P-doped silica glass (PSG, atomic P/Si = 1/8, Si₃₂P₄O₇₄ supercell), one HF molecule, most stable site in a single supercell, center 2.43 Å from the nearest unperturbed host atom, shortest guest–host distance d(H–O) = 1.53 Å by rev-vdW-DF2 on r2SCAN+rVV10 geometries (remark: not checked against measurements; the glass is a bond-switching model) → E_sol (vs. free gas, < 0 if bound) -0.67 eV